First-principles data

monoclinic CoPSe (cobalt phosphoselenide) (P21/c), (100) surface plane, 5.5 Å slab
functional: r2SCAN
workfunction: 4.91 eV